DFT results

At the r2SCAN meta-GGA level, MnCrVS4 in Cm (at 600 K) shows a lattice thermal conductivity within one 100 nm grain (a) of 1.4 W/(m K), a lattice thermal conductivity within one 100 nm grain (b) of 1.8 W/(m K) and a lattice thermal conductivity within one 100 nm grain (c) of 1.4 W/(m K).
According to r2SCAN meta-GGA, Ag3Mg2PtO6 in C2/m (at 600 K) (remark: metallic, and in good metals electrons carry most of the heat; the lattice part leaves out scattering by electrons, so may be too high) has a lattice thermal conductivity within one 100 nm grain (a) of 3.9 W/(m K), a lattice thermal conductivity within one 100 nm grain (b) of 3.6 W/(m K) and a lattice thermal conductivity within one 100 nm grain (c) of 6.0 W/(m K).
At the r2SCAN meta-GGA level, InVO4 in Pnc2 (at 600 K) shows a lattice thermal conductivity within one 100 nm grain (a) of 3.3 W/(m K), a lattice thermal conductivity within one 100 nm grain (b) of 2.4 W/(m K) and a lattice thermal conductivity within one 100 nm grain (c) of 1.8 W/(m K).
According to r²SCAN+rVV10, Cs2Ba2US6 in C2/m (at 600 K) has a lattice thermal conductivity within one 100 nm grain (a) of 0.64 W/(m K), a lattice thermal conductivity within one 100 nm grain (b) of 0.65 W/(m K) and a lattice thermal conductivity within one 100 nm grain (c) of 0.46 W/(m K).